Q: What does LAK give for Zn3MgTe4 (space group Pmm2)?
A: The hole mass (harmonic mean over directions) is 0.288 m_e.

Q: What does LDA give for CrO3 (space group Ama2) (remark: doubtful)?
A: The hole mass (harmonic mean over directions) is 2.479 m_e.

Q: What does r2SCAN give for TaBiBa2O6 (space group Fm-3m) (using the Pb2BiTaO6 cell parameters)?
A: The hole mass (harmonic mean over directions) is 0.347 m_e.

Q: What does GLLB-SC give for BaSnHf2O6 (space group Pmm2) (+0.8% biaxial strain in the (001) plane) (remark: doubtful)?
A: The hole mass (harmonic mean over directions) is 2.147 m_e.